Computed values

HSE06 + SOC gives holes in Pt$_5$PbSi [P4/mmm] a thermoelectric power (TEP) at room temperature with doping of 1e+18 per cubic centimetre of 0 μV/K, a thermoelectric power (TEP) at room temperature with doping of 1e+19 per cubic centimetre of 0 μV/K, a thermoelectric power (TEP) at room temperature with doping of 1e+20 per cubic centimetre of 1 μV/K and a thermoelectric power (TEP) at room temperature with doping of 1e+21 per cubic centimetre of 3 μV/K.